Calculated properties

1. LaAu (Pm-3m): r2SCAN meta-GGA electronic density of states near the Fermi level (within about 0.2 eV) 0.792 states/eV per atom, mean magnitude of the group velocity on the Fermi surface 6.076 10⁵ m/s, shear modulus (VRH average) 19.40 GPa, Hill-averaged Young's modulus 53.42 GPa, structural energy difference relative to the Pnma form 61.84 meV atom⁻¹, Poisson's ratio (Hill) 0.377